Simulation summary

Formula  Space group  System  Method  Remark  Result
zinc-assisted abstraction MoO2Br2* + Zn* → MoO2Br* + ZnBr* on Mo(110) precovered with 14.3 Zn per nm²  -  1.12 nm² cell  harmonic transition-state theory on RPBE//rev-vdW-DF2  may be too fast, as any rise to the separated fragments isn't counted  log10 of the forward rate constant in s⁻¹ (200 °C, per site at unit coverages) 13.0; log10 of the forward rate constant in s⁻¹ (300 °C, per site at unit coverages) 13.1; log10 of the forward rate constant in s⁻¹ (400 °C, per site at unit coverages) 13.1
rutile germanium dioxide  P42/mnm  cobalt-for-germanium substitution, charge 0, spin 1/2, about D2h symmetry, nucleus: O with 2 Ge at 1.86 to 1.91 Å and 1 Co at 1.87 Å, 1.87 Å from the atom with the most spin, mean of 4 alike  r2SCAN on HSE06 geometries  in a test radical the isotropic part was over 25% off the all-electron value  isotropic ¹⁷O hyperfine coupling a -2.35 MHz; axial ¹⁷O hyperfine coupling b (A∥ = a + 2b) 5.20 MHz
hexagonal La2O3  P-3m1  Sr on La's site next to interstitial H, charge 0, C1 symmetry, local vibrational mode: the 2nd highest of 3, a bend or wag of H across its bond to O  HSE06 at r2SCAN's lattice  -  harmonic wavenumber 1116 cm-1
reaction Rh(acac)(cod)* → Rh(cyclo[CH2CH2CHCHCH2CHCHCH])(acac)* + H* on Rh(111) precovered with 5.1 O per nm²  -  1.57 nm² cell, acac: acetylacetonate, cod: 1,5-cyclooctadiene  RPBE//rev-vdW-DF2  the reactant is unbound in this method, so this means little  activation barrier from the adsorbed reactant 1.32 eV
low-density a-InGaZnO4 (ρ = 5.24 g/cm³)  -  O atom (of a hydroxyl; neighbours Zn at 2.00 Å (which has 4 O), Zn at 2.06 Å (4 O), Zn at 2.11 Å (4 O); H at 0.987 Å; 0.99 Å from the defect) at interstitial H (charge +1; as a hydroxyl; nearest metals Zn at 2.4 Å, Zn at 2.4 Å, Zn at 2.7 Å, In at 2.8 Å and Ga at 2.9 Å)  r2SCAN with a full core hole  such values missed their lab check; a learned potential made the glass; includes a lasting rearrangement of the glass  shift of the onset of the O K-edge absorption (relative to the same atom without the defect) 1.83 eV; shift of the centroid of the O K-edge absorption (relative to the same atom without the defect) 0.97 eV
gas-phase conversion of SnH3Cl to SnH4 via protonolysis by H2 with release of HCl  -  -  transition-state theory with Eckart tunneling on ωB97M-V//ωB97X-D3(BJ)  this method missed its lab check on rates  log10 of the rate constant in cm³ molecule⁻¹ s⁻¹ (100 °C, high-pressure limit) -38.3; log10 of the rate constant in cm³ molecule⁻¹ s⁻¹ (200 °C, high-pressure limit) -32.6; log10 of the rate constant in cm³ molecule⁻¹ s⁻¹ (300 °C, high-pressure limit) -28.9; log10 of the rate constant in cm³ molecule⁻¹ s⁻¹ (400 °C, high-pressure limit) -26.2
bare Cu(100) following fluorine adsorption, 3.9 × 10¹⁴ cm⁻² F added  -  removal of one surface atom as CuF2(g), 1.01 nm² cell  r2SCAN+rVV10  not checked against measurements; an upper bound  removal energy (at the easiest site found, with any ligands taken from the surface) 4.37 eV
fifth transition state in the aqueous cleavage of the Ge-N bond of GeF3-NH2 (a cluster model of the oxidised surface of a nitride of Ge) by H2O2 (keeping its O-O bond)  -  3 further explicit waters, etchant at 1 mol/L, associative path; at this point: Ge-N breaks and H transfer  ωB97M-V/SMD//B3LYP-D4  -  Ge-N Wiberg bond order (bond to the leaving group) 0.11; intrinsic atomic orbital charge on the central Ge 1.82 e; intrinsic atomic orbital charge on the leaving N -0.83 e
pristine GaN(10-10)  -  O atom (bonded to C, and to Ga of the surface) of intact adsorbed acetylacetone (enol), coverage 1.01 per nm²  PBEsol ΔSCF on r2SCAN+rVV10 geometries  its lab check passed, but had no case like this; at best metastable, as a reacted form is lower  core-level O 1s binding energy (from the vacuum level of the adsorbate-free surface, calibrated to one measured line) 536.81 eV
the gas-phase abstraction Al(CH3)2Cl + F → Al(CH2)(CH3)Cl + HF  -  -  transition-state theory with Eckart tunneling on ωB97M-V//ωB97X-D3(BJ)  in ωB97M-V at 300 °C it's limited by collisions, so only an upper bound; overstated, as the saddle lies below the reactants; the pair may be trapped as a complex  log10 of the rate constant in cm³ molecule⁻¹ s⁻¹ (100 °C, high-pressure limit) -9.3; log10 of the rate constant in cm³ molecule⁻¹ s⁻¹ (200 °C, high-pressure limit) -9.2; log10 of the rate constant in cm³ molecule⁻¹ s⁻¹ (300 °C, high-pressure limit) -9.2; log10 of the rate constant in cm³ molecule⁻¹ s⁻¹ (400 °C, high-pressure limit) -9.1
clean AlN(10-10)  -  etch step CCl4(g) → CCl3 (on 2 Al) + Cl (on 1 Al), where the CCl3 is held only through its Cl, with no bond from its C to the surface (CCl4 breaking its C-Cl bond), 0.93 nm² cell  rev-vdW-DF2//r2SCAN+rVV10  not checked against measurements  adsorption energy before reaction (negative if bound) -0.91 eV
hydroxylated (001) surface of anatase TiO2 with 4.7 terminal OH groups per nm²  -  N atom (in C8H25N4Ti; bonded to H, 2 C and Ti; donating an H bond to O) of reacted Ti(NMe2)4 (turned into C8H25N4Ti (with H from the slab, on O)), coverage 0.78 per nm²  HSE06 ΔSCF on r2SCAN+rVV10 geometries  its lab check passed, but had no case like this; the real surface's full reconstruction is left out; other products may be lower  core-level N 1s binding energy (from the vacuum level of the adsorbate-free surface, calibrated to one measured line) 405.70 eV
an extra Ti atom in amorphous SiO2  -  charge 0, mean over cells  r2SCAN+rVV10 on r2SCAN geometries  not checked against measurements; a learned potential made the glass; may be too low, as a lower state was found; a lower path may be missing; a saddle is unconfirmed  barrier to migrate 10 Å from its lowest site 2.94 eV
gas-phase dissociative ionization e⁻ + Ni(Me-amd)2 → Ni(Me-amd)⁺ + Me-amd + 2 e⁻  -  Me-amd: N,N'-dimethylacetamidinato  PBE0-D3(BJ)//ωB97X-D3(BJ)  not checked against measurements  thermochemical threshold energy at 0 K 9.79 eV
Co  P63/mmc  in tension along [10-10], other stresses relaxed  PBEsol  -  transverse strain (perpendicular to the load and to [-12-10], at 1% tensile strain) -0.2 %; transverse strain (perpendicular to the load and to [-12-10], at 2.5% tensile strain) -0.4 %; transverse strain (perpendicular to the load and to [-12-10], at 5% tensile strain) -0.9 %; transverse strain (perpendicular to the load and to [-12-10], at 7.5% tensile strain) -1.5 %; transverse strain (perpendicular to the load and to [-12-10], at 10% tensile strain) -2.2 %
dititanium nitride  P42/mnm  interstitial helium atom, another low site, He next to 4 Ti and 4 N, 1.93 Å from the nearest ideal Ti site  r2SCAN  -  Bader charge of He -0.18 e; Bader volume of He 4.8 Å³